crystal  space group  case  method  remark  result
Al4GaNi  P4/mmm  -  DFT-LDA  -  volume 16.1 Å³/atom
PdTi3  Pm-3n  -  HISS+SOC  -  density of states within about 0.2 eV of the Fermi level 0.763 states/eV per atom
AgAu6Li  Cmmm  under uniaxial strain of -1.5% in the [010] direction  HSE  -  volume 17.1 Å³/atom
FeInMn2  P4/mmm  -  HISS  doubtful  volume 17.3 Å³/atom
AsCSc2  P6_3/mmc  -  LAK  -  density of states within about 0.2 eV of the Fermi level 0.224 states/eV per atom
MoTaTi2W2  Amm2  -  PET-OMAD-S (machine-learned potential)  -  volume 16.0 Å³/atom
As2Ga4NSb  I-4  -  HSE  -  computed band gap 0.40 eV
orthorhombic BCr  -  -  DFT-LDA  without LO-TO splitting  highest zone-center phonon frequency 850 cm-1
Ba4PdPt3Te4  C2  -  r²SCAN  -  bulk modulus 63 GPa
Al3As4In2P  I-4m2  pressurized to 6 GPa  PBEsol+D3(BJ)  -  volume 22.0 Å³/atom
Er2O2Sb  I4/mmm  -  MS1  -  density of states within about 0.2 eV of the Fermi level 0.506 states/eV per atom; spin polarisation near the Fermi level -76.56 %; largest spin moment on one atom 2.861 μB
Au2BaGa2  I4/mmm  -  vdW-DF-C09  -  lowest optical phonon at the zone centre (negative if imaginary) 53.91 cm⁻¹
Cu2GeS3TeZn  Cm  -  N12  -  transverse speed of sound in a polycrystal 2.526 km/s; elastic Debye temperature 308.9 K
Cs2K2OBr2  I4/mmm  -  GGA-PBEsol  -  lowest optical phonon at the zone centre (negative if imaginary) 34.55 cm⁻¹; mean electronic relative permittivity 2.959; long-wavelength refractive index (mean over directions) 1.720
AlCrS3  Cmc2_1  using the CrAlSe3 cell parameters  rVV10  without LO-TO splitting  highest zone-center phonon frequency 420 cm-1
CsH2KPd  I4mm  -  PET-MAD-S 1.6 (machine-learned potential)  -  formation energy -0.26 eV/atom